Computed values

Within PBE, Fe2Co2PtNi7 in Pmm2 (+4.5% biaxial strain in the (001) plane, other dimensions held) is found to have a ⟨d_NN⟩ of 2.551 Å, a minimum first-shell distance around Co of 2.526 Å and a largest Co–ligand distance in the first coordination shell of 2.659 Å.